Computed values

Formula	Method	C-N separation at the saddle point for the dissociating bond [Å]	Modulus of the imaginary harmonic frequency of the transition structure on a rigid slab [cm-1]	net Bader charge of the adsorbate at the transition state [e]	ZPE correction to the forward barrier [eV]
CH3N(a) → CH3(a) + N(a) on the Si-terminated (110) face of Mo3Si	rev-vdW-DF2	2.02	604	-1.42	-0.12
the reaction CH3NH2* → CH3* + NH2* on Si-terminated C49-TiSi2(021) (axes a < c < b)	rev-vdW-DF2	2.27	511	-0.51	-0.20